{"formula": "B at the Σ11 (113) symmetric tilt boundary about [1-10] in fcc Ir", "case": "solute coverage 1.17 atoms/nm²", "xc": "DFT-PBEsol", "remark": "the same calculation in r2SCAN missed its lab check", "segregation energy at the most favorable segregation site, referenced to the lowest-energy bulk Ir site (negative means segregation is favorable) [eV]": -1.25}
{"formula": "Ag", "sg": "Fm-3m", "case": "exchange of a solute Mn atom with a neighboring Ag vacancy, 2.9 Å hop along (0, 0.5, 0.5) in fractional coordinates", "xc": "DFT-PBEsol", "remark": "not checked against measurements", "energy barrier Eb [eV]": 0.65}